Computed values

| formula | space group | system | functional | remark | result |
|---|---|---|---|---|---|
| rhombohedral nickel monosulfide | - | +2% biaxial strain in the (0001) plane | GGA-PBE | - | electronic DOS in a window of about ±0.2 eV centered on the Fermi energy 0.491 states/eV per atom |
| Pt6MgCaO8 | Pm-3 | +3% biaxial strain in the (110) plane | MACE-MPA-0 (machine-learned potential) | - | strain energy 14.91 meV/atom; mean biaxial stress (tension positive) 5.982 GPa |
| ordered Si0.5Ge0.5 | C2/c | at 1 GPa | r²SCAN | - | length of lattice vector a 7.815 Å; unit-cell parameter b 7.815 Å; lattice constant c 6.764 Å; theoretical density 3.965 g/cm^3; average nearest-neighbour interatomic distance 2.369 Å; min. Si–1NN distance 2.346 Å |
| Li3InSe2 | Cmme | - | SevenNet-l3i5 (machine-learned potential) | without LO-TO splitting | highest Γ-point phonon frequency 458 1/cm |
| Mo2WTaS8 | Pmm2 | +0.8% uniaxial strain along [001] | PBE+D3(BJ) | - | largest S–ligand distance in the first coordination shell 2.447 Å; strain averaged over the two transverse directions -0.130 % |
| AlCu2Ag | R3m | at 6 GPa | r²SCAN | - | electronic DOS in a window of about ±0.2 eV centered on the Fermi energy 0.253 states/eV per atom |
| SnSi3C4 | Amm2 | +4.5% uniaxial strain along [001], other dimensions held | revPBE | - | calculated lowest direct band-gap energy E_dir 1.441 eV |
| NiBaGeO4 | P212121 | - | PBE+U | - | length of lattice vector a 5.004 Å; unit-cell parameter b 9.250 Å; lattice constant c 9.358 Å |
| tetragonal barium molybdate | - | - | GGA-PBEsol | - | lowest q = 0 optical phonon frequency ν_opt (minus sign if imaginary) 74.14 1/cm; orientationally averaged electronic relative permittivity εr,∞ 3.679; static refractive index n(0) averaged over directions 1.918; birefringence Δn (ne − no) -0.004 |
| Co2CrGa | Fm-3m | - | GGA-PBEsol | - | electronic DOS in a window of about ±0.2 eV centered on the Fermi energy 0.997 states/eV per atom; mean magnitude of the group velocity on the Fermi surface 1.318 10⁵ m/s; spin polarization near the Fermi level 94.83 %; Voigt–Reuss–Hill shear modulus 83.99 GPa; aggregate Young's modulus Y (VRH) 224.5 GPa; C11 273.0 GPa |
| Ga3TeSeS | - | 2D sheet, +1.5% biaxial strain in its plane | r²SCAN | - | calculated band gap 1.88 eV |
| ordered Sn0.5Ge0.5O | P4mm | - | GGA-PBE | doubtful: it includes the strain energy of another functional's geometry | formation enthalpy -1.08 eV per atom |
| ordered Ga0.5Al1.5O3 | R-3 | R-3 order with 12% unlike pairs | r²SCAN | doubtful: it includes the strain energy of another functional's geometry | E − E(R3 ordering) 1.251 meV/atom |
| In4Sb3P | P-43m | - | optB88-vdW | - | compression modulus 42 GPa |
| Sr4SeS3 | Pm-3m | - | r²SCAN | - | calculated band gap 2.81 eV |
| In3Ag4Au | P-6m2 | - | optB88-vdW | doubtful | electronic DOS in a window of about ±0.2 eV centered on the Fermi energy 0.341 states/eV per atom |